| Compound | Space group | System | Functional | Result |
|---|---|---|---|---|
| Nb2WCN2 | P3m1 | +1.6% [0001] uniaxial strain, lateral dimensions fixed | SevenNet-0 (machine-learned potential) | total energy per atom referenced to zero strain 4.743 meV atom⁻¹; axial stress under uniaxial loading (tensile positive) 8.560 GPa |
| rhombohedral Mo$_2$CoNiSi$_2$ | R$\bar{3}$m | -0.75% uniaxial strain parallel to [11$\bar{2}$0] | PBEsol | lattice parameter c 18.79 Å; density 7.114 g/cm³; mean distance to the closest neighbouring atom 2.378 Å; shortest bond length from Ni to its first coordination sphere 2.371 Å; longest center-to-vertex distance in the Ni coordination polyhedron 2.414 Å; mean ε$_{trans}$ 0.307 % |
| rhombohedral GaNbCGe | R3m | - | PBE | density of states within about 0.2 eV of the Fermi energy 0.434 states/eV per atom; mean Fermi speed 6.052 10⁵ m/s |
| rhombohedral Cd$_2$AsCl | R3m | - | WC | formation energy -0.3 eV/atom |